Computed values

HISS gives a neutral Cu self-interstitial in Zr$_3$NiCu$_2$Al$_3$ (P31m) (27-atom cell) a density of electronic states g(E) within roughly 0.4 eV on either side of the Fermi level of 0.345 states/eV per atom.
LDA predicts that a (1 0 1)-oriented LuAu$_4$ surface (I4/m) (10.5 Å film) (remark: doubtful: it includes the strain energy of another functional's geometry) has a γ$_{surf}$ of 1.68 J/m2.
SevenNet-0 (machine-learned potential) predicts that the (010) surface of YWO4 (C2/c) (16.4 Å film) has a γ$_{surf}$ of 0.51 J/m2.
PBEsol gives Rh4Pt (I4/m) a single-crystal elastic constant C33 of 457.0 GPa, a single-crystal elastic constant C44 of 194.0 GPa, a Voigt-Reuss-Hill Poisson ratio ν$_{VRH}$ of 0.270, an isotropic aggregate V$_P$ of 5.908 km s⁻¹, a transverse wave speed c$_T$ in a polycrystalline solid of 3.318 km s⁻¹ and a Debye temperature derived from elastic moduli of 458.4 K.
TASK gives Pb substituting for Al in Ga3AlP4 (I212121) (1 in 4) a calculated largest spacing between adjacent energy levels near the Fermi level of 0.975 eV and a calculated E$_{gap}$ (HOMO-LUMO) of 0.000 eV.
r²SCAN predicts that a (1 1 0)-oriented Ta$_2$WAl surface (P4/mmm) (9.4 Å film) has a γ$_{surf}$ of 2.35 J/m2.
HSE06 predicts that a neutral Pa vacancy defect in PaP$_2$ (P4/nmm) (24-atom cell) has a density of electronic states g(E) within roughly 0.4 eV on either side of the Fermi level of 0.322 states/eV per atom.
BEEF-vdW gives a neutral Ni-on-Al antisite (next to 4 Al, 4 Nb and 4 Ni) in NbMoNi2Al4 (P-4m2) (32-atom cell, from the pure elements) (remark: doubtful: it includes the strain energy of another functional's geometry) a defect formation energy of 0.29 eV.
r2SCAN+D3(BJ) gives Cs$_2$PdTe$_2$ (Pbam) a calculated bandgap of 1.26 eV.
BEEF-vdW predicts that Ca6TaO8 (Fm-3m) has a density of electronic states g(E) within roughly 0.4 eV on either side of the Fermi level of 0.325 states/eV per atom.
r²SCAN predicts that a (010) film of La5RuSn2 (about 12 Å thick (on the ordered crystal's own axes), with Y for the outermost La) has a density of electronic states g(E) within roughly 0.2 eV on either side of the Fermi level of 0.935 states/eV per atom.
r²SCAN gives substitutional Ge on the Al site (site 2 of 3) in In$_4$Al$_3$P$_3$As$_4$ (Cm) (1 in 9) (remark: doubtful) a total spin moment per cell of 0.333 μB and a maximum site-projected spin moment of 0.049 μB.